DFT results

## TaWO4 (Cmmm), (010) surface, 14.2 Å film
PBE results
average nearest-neighbor distance: 1.985 Å
height difference between the highest and lowest nuclei in the film: 13.90 Å
shortest interatomic contact: 1.869 Å

## HfWTe8 (P422), (100) facet, film thickness 6.5 Å
PBEsol results
average nearest-neighbor distance: 2.817 Å
height difference between the highest and lowest nuclei in the film: 4.317 Å
shortest interatomic contact: 2.789 Å

## MnP-type VAs (Pnma), (001) surface, 9.4 Å film
PBE results
average nearest-neighbor distance: 2.453 Å
height difference between the highest and lowest nuclei in the film: 8.827 Å
shortest interatomic contact: 2.413 Å

## ordered Mg0.5Zn0.5Se (P63mc), (10-10) facet, film thickness 7.2 Å
PBE results
average nearest-neighbor distance: 2.457 Å
height difference between the highest and lowest nuclei in the film: 6.968 Å
shortest interatomic contact: 2.349 Å

## TiSi, (010) thin film, thickness ~8 Å, Ta replacing the outermost Ti atoms
PBEsol results
average nearest-neighbor distance: 2.618 Å
out-of-plane distance between the outermost atoms: 6.413 Å
dNN between a substituted site and the rest of the film: 2.617 Å

## HgCd2S2Se (P3m1), (11-20) facet, film thickness 6.3 Å
PBEsol results
average nearest-neighbor distance: 2.501 Å
height difference between the highest and lowest nuclei in the film: 4.798 Å
shortest interatomic contact: 2.451 Å

## ordered W0.2Mo0.8 (I4/m), (110) facet, film thickness 9.9 Å
LDA results
average nearest-neighbor distance: 2.605 Å
height difference between the highest and lowest nuclei in the film: 8.451 Å
shortest interatomic contact: 2.543 Å

## C (R-3m), 2D sheet, 4 layers thick
rVV10 results
average nearest-neighbor distance: 1.426 Å
out-of-plane distance between the outermost atoms: 10.56 Å
mean interlayer distance: 3.519 Å

## Ca2CuO2Cl2 (I4/mmm), (100) facet, film thickness 5.7 Å
LDA results
average nearest-neighbor distance: 2.261 Å
height difference between the highest and lowest nuclei in the film: 3.974 Å
shortest interatomic contact: 1.883 Å

## CdO (Fm-3m), (110) surface, 10.0 Å film
PBEsol results
average nearest-neighbor distance: 2.270 Å
height difference between the highest and lowest nuclei in the film: 8.122 Å
shortest interatomic contact: 2.242 Å

## IrAl3 (R-3m), (11-20) facet, film thickness 7.2 Å
r2SCAN results
average nearest-neighbor distance: 2.563 Å
height difference between the highest and lowest nuclei in the film: 5.742 Å
shortest interatomic contact: 2.448 Å

## AgCu2AuSn2 (I4mm), (100) facet, film thickness 6.2 Å
PBEsol results
average nearest-neighbor distance: 2.634 Å
height difference between the highest and lowest nuclei in the film: 4.180 Å
shortest interatomic contact: 2.574 Å

## InGa2P2As (Imm2), (100) facet, film thickness 6.1 Å
PBE results
average nearest-neighbor distance: 2.421 Å
height difference between the highest and lowest nuclei in the film: 4.761 Å
shortest interatomic contact: 2.351 Å

## rhombohedral Sb2Se3, 2D sheet, 3 layers thick
PBE+D3(BJ) results
average nearest-neighbor distance: 2.830 Å
out-of-plane distance between the outermost atoms: 25.63 Å
mean interlayer distance: 9.387 Å

## TiNiCu (I4mm), (110) surface, 10.8 Å film
LDA results
average nearest-neighbor distance: 2.426 Å
height difference between the highest and lowest nuclei in the film: 8.728 Å
shortest interatomic contact: 2.332 Å

## L12 FeNi3 (Pm-3m), (111) facet, film thickness 8.1 Å
PBEsol results
average nearest-neighbor distance: 2.414 Å
height difference between the highest and lowest nuclei in the film: 5.972 Å
shortest interatomic contact: 2.391 Å